Within HSE06 + spin-orbit coupling, positive charge carriers (holes) in Ba2OTe in P4/nmm, #129 is found to have a highest power factor over relaxation time (300 K) of 11 ×10¹⁰ W/(m K² s), a highest power factor over relaxation time (600 K) of 28 ×10¹⁰ W/(m K² s) and a highest power factor over relaxation time (900 K) of 43 ×10¹⁰ W/(m K² s).

trirutile Al2TeO6 (calculated at 600 K) was studied in r2SCAN meta-GGA, where its lattice thermal conductivity (a) equals 13 W/(m K), its lattice thermal conductivity (b) equals 13 W/(m K) and its lattice thermal conductivity (c) equals 15 W/(m K).

Within r2SCAN+rVV10 and r2SCAN, Ge3TeSe2 in P3m1, #156 is found to have an elastic constant (C11) of 106 GPa, an elastic constant (C12) of 25.9 GPa, an elastic constant (C13) of 24.1 GPa, an elastic constant (C33) of 38.5 GPa, an elastic constant (C44) of 35.0 GPa and an elastic constant (C14) of 22.1 GPa.

Within HSE06 + spin-orbit coupling, holes in Ba4SbPO in I4mm is found to have a highest power factor over relaxation time (300 K) of 3.0 ×10¹⁰ W/(m K² s), a highest power factor over relaxation time (600 K) of 9.4 ×10¹⁰ W/(m K² s) and a highest power factor over relaxation time (900 K) of 18 ×10¹⁰ W/(m K² s).

MgHgS2 in R3m, #160 was studied in r2SCAN meta-GGA, where its mean on site force constant (Mg) equals 103 N/m, its mean on site force constant (Hg) equals 72 N/m and its mean on site force constant (S) equals 119 N/m.

alpha-BP3N6 (calculated at 600 K) was studied in r2SCAN meta-GGA, where its median free path (heat carriers) equals 110 nm, its median speed (heat carriers) equals 5.9 km/s and its median lifetime (heat carriers) equals 17 ps.

Within r2SCAN meta-GGA, CoPt7 in Fm-3m, #225 (remark: without LO-TO splitting) is found to have a top optical phonon of 205 cm⁻¹.

Within r2SCAN meta-GGA, Gd2HfO5 in Cmcm (at 300 K) is found to have a lattice thermal conductivity (a) of 9.8 W/(m K), a lattice thermal conductivity (b) of 6.6 W/(m K) and a lattice thermal conductivity (c) of 11 W/(m K).

The Ru 3d core level of CoRu3 in P-6m2 (reference: ruthenium, in space group 194) was studied in r2SCAN meta-GGA, where its binding energy from the Fermi level equals 279.96 eV, its binding energy shift equals -0.04 eV, its initial state part of the shift equals -0.04 eV and its screening part of the shift equals 0.00 eV.

WMoTe3Se in P3m1, #156 (calculated at 600 K) was studied in r2SCAN+rVV10, where its lattice thermal conductivity within one 100 nm grain (a) equals 9.1 W/(m K), its lattice thermal conductivity within one 100 nm grain (b) equals 9.1 W/(m K) and its lattice thermal conductivity within one 100 nm grain (c) equals 0.26 W/(m K).

Within HSE06 + spin-orbit coupling, BiRe2O6 in C2/c, #15 is found to have a undoped conductivity over relaxation time (best conducting, 300 K) of 140 ×10¹⁸ per Ω m s, a undoped conductivity over relaxation time (best conducting, 600 K) of 130 ×10¹⁸ per Ω m s, a undoped conductivity over relaxation time (best conducting, 900 K) of 130 ×10¹⁸ per Ω m s, a undoped conductivity over relaxation time (second, 300 K) of 130 ×10¹⁸ per Ω m s, a undoped conductivity over relaxation time (second, 600 K) of 130 ×10¹⁸ per Ω m s and a undoped conductivity over relaxation time (second, 900 K) of 120 ×10¹⁸ per Ω m s.

antiperovskite Mg3BiN was studied in r2SCAN + spin-orbit coupling (remark: The undoped crystal's own electrons and holes change the coefficient by 10 μV/K or more up to 10¹⁸ per cm³ at 900 K, and the second set's often at heavier doping and lower temperature too. Those values hang on the gap, and on giving electrons and holes the same relaxation time. r2SCAN usually makes a gap too narrow. HSE06 gives these bands a gap of 0.80 eV), where its undoped Seebeck coefficient (600 K) equals -68 μV/K and its undoped Seebeck coefficient (900 K) equals -87 μV/K.

Conduction electrons in CeSiO4 in I41/amd, #141 was studied in r2SCAN + spin-orbit coupling (remark: The undoped crystal's own electrons and holes change the coefficient by 10 μV/K or more up to 10¹⁸ per cm³ at 900 K, and the second set's often at heavier doping and lower temperature too. Those values hang on the gap, and on giving electrons and holes the same relaxation time. r2SCAN usually makes a gap too narrow. HSE06 gives these bands a gap of 3.09 eV; The electrons are so heavy that they may hop rather than move in bands, which the calculation assumes), where its Seebeck coefficient at 600 K (doping 1e+18 per cm³) equals -899 μV/K, its Seebeck coefficient at 600 K (doping 1e+19 per cm³) equals -701 μV/K, its Seebeck coefficient at 600 K (doping 1e+20 per cm³) equals -502 μV/K and its Seebeck coefficient at 600 K (doping 1e+21 per cm³) equals -303 μV/K.

Within r2SCAN + spin-orbit coupling, positive charge carriers (holes) in ZnWO4 in P21/c, #14 (remark: The undoped crystal's own electrons and holes change the coefficient by 10 μV/K or more up to 10¹⁸ per cm³ at 900 K, and the second set's often at heavier doping and lower temperature too. Those values hang on the gap, and on giving electrons and holes the same relaxation time. r2SCAN usually makes a gap too narrow. HSE06 gives these bands a gap of 2.03 eV) is found to have a highest power factor over relaxation time (300 K) of 9.1 ×10¹⁰ W/(m K² s), a highest power factor over relaxation time (600 K) of 25 ×10¹⁰ W/(m K² s) and a highest power factor over relaxation time (900 K) of 40 ×10¹⁰ W/(m K² s).

Within HSE06 hybrid DFT, HfO2 in Pbcn, #60 is found to have an electronic permittivity of 4.12, a refractive index of 2.03, a birefringence of 0.065, a reflectance below the gap of 0.116 and an electronic polarisability of 4.48 Å³ per formula unit. Measurements on HfO2 (phase not stated) find an electronic permittivity of 4 (from refractive index squared) and a refractive index of 2.08 (at 600 nm, 298 K).

Within r2SCAN+rVV10, Ba4Te3S in Pmmm, #47 is found to have a rms displacement at 298 K (Ba, a) of 0.113 Å, a rms displacement at 298 K (Ba, b) of 0.130 Å, a rms displacement at 298 K (Ba, c) of 0.112 Å, a rms displacement at 298 K (Te, a) of 0.111 Å, a rms displacement at 298 K (Te, b) of 0.109 Å and a rms displacement at 298 K (Te, c) of 0.110 Å.

Conduction electrons in Cu2Ga2Te3S in C2, #5 was studied in HSE06 + spin-orbit coupling, where its Seebeck coefficient at 300 K (doping 1e+18 per cm³) equals -266 μV/K, its Seebeck coefficient at 300 K (doping 1e+19 per cm³) equals -137 μV/K and its Seebeck coefficient at 300 K (doping 1e+20 per cm³) equals -71 μV/K.

BiGeF7 in P21, #4 was studied in r2SCAN meta-GGA, where its nearest neighbours (Ge–F) equals 1.78 Å and its nearest neighbours (Bi–F) equals 2.23 Å.

Within r2SCAN+rVV10, RbVSe2 in Fddd, #70 is found to have a mean phonon frequency (Rb) of 65 cm-1, a mean phonon frequency (V) of 246 cm-1 and a mean phonon frequency (Se) of 127 cm-1.

Within r2SCAN+rVV10, W3MoS8 in P-6m2, #187 (calculated at 300 K) is found to have a median speed (heat carriers along the best direction) of 2.7 km/s and a median lifetime (heat carriers along the best direction) of 81 ps.

Ta4Co5As5 in I-4, #82 was studied in r2SCAN + spin-orbit coupling (remark: The undoped crystal's own electrons and holes change the coefficient by 10 μV/K or more up to 10¹⁹ per cm³ at 900 K, and the second set's often at heavier doping and lower temperature too. Those values, of which some even have their sign reversed, hang on the gap, and on giving electrons and holes the same relaxation time. r2SCAN usually makes a gap too narrow. HSE06 gives these bands a gap of 1.81 eV; The holes are so heavy that they may hop rather than move in bands, which the calculation assumes), where its undoped Seebeck coefficient (a, 900 K) equals -708 μV/K and its undoped Seebeck coefficient (c, 900 K) equals -602 μV/K.

Within r2SCAN meta-GGA, pyrochlore Nd2Sn2O7 (calculated at 300 K) is found to have a lattice thermal conductivity of 5.7 W/(m K), an isotopically pure lattice thermal conductivity of 5.7 W/(m K), a lattice thermal conductivity in 100 nm grains of 3.1 W/(m K), a lattice thermal diffusivity of 2.4 mm²/s, an isochoric heat capacity of 2.40 MJ/(m³ K) and a heat capacity weighted anharmonic linewidth percent of frequency of 2.6.

Within r2SCAN meta-GGA, Sr2CaWO6 in P21/c (at 300 K) is found to have a lattice thermal conductivity within one 100 nm grain (a) of 2.0 W/(m K), a lattice thermal conductivity within one 100 nm grain (b) of 1.9 W/(m K) and a lattice thermal conductivity within one 100 nm grain (c) of 2.1 W/(m K).

Sr2FeAl3O8 in P21, #4 was studied in r2SCAN+U, where its rms displacement at 298 K (Al, a) equals 0.072 Å, its rms displacement at 298 K (Al, b) equals 0.075 Å, its rms displacement at 298 K (Al, c) equals 0.077 Å, its rms displacement at 298 K (O, a) equals 0.096 Å, its rms displacement at 298 K (O, b) equals 0.099 Å and its rms displacement at 298 K (O, c) equals 0.105 Å.